Simulation summary

tungsten disilicide [I4/mmm], C11b structure, uniaxial tension along [110], all other stress components relaxed by r2SCAN meta-GGA → stiffness of the softest long-wavelength acoustic wave (at 10% tensile strain) 113.2 GPa
bare GaN(10-10) surface, surface N atom (bonded to H and 3 Ga; level with the adsorbate-free surface's top heavy atom) beside reacted H2S (split into SH (on Ga) and H (on N)), adsorbate coverage of 1.01 per nm² by r2SCAN on r2SCAN+rVV10 geometries (remark: other products may be lower) → Bader charge of N (ground state) -1.48 e, Bader charge of N (with the core hole, counting its charge) -1.31 e